Computed values

- trigonal MgSiF6 (space group P312, #149): DFT (r2SCAN) D_calc 3.37 g/cm³, ΔE vs. competing phases 32 meV per atom, cohesive energy (E_coh) 5.04 eV/atom
- rhombohedral Cr3VSi (space group R3m, #160): DFT (r2SCAN) formation energy per atom -0.3 eV/atom